Calculated properties

LDA gives Ti2Sn in P63/mmc (remark: doubtful: it includes the strain energy of another functional's geometry) an enthalpy of formation of -0.4 eV atom⁻¹.